DFT results

[DFT-HSE06] B3 AlP, interstitial Fe atom (Feᵢ): distance from the Fe atom to its nearest neighbour, P (charge +2) = 2.38 Å, distance from the Fe atom to its nearest neighbour, P (charge +1) = 2.35 Å, distance from the Fe atom to its nearest neighbour, P (charge 0) = 2.37 Å
[DD-RSH-CAM] zinc-blende GaP in F-43m, Fe on Ga's site: distance from the Fe atom to its nearest neighbour, P (charge 0) = 2.38 Å, displacement of the Fe atom from the lattice site (charge 0) = 0.04 Å, distance from the Fe atom to its nearest neighbour, P (charge -1) = 2.38 Å, displacement of the Fe atom from the lattice site (charge -1) = 0.03 Å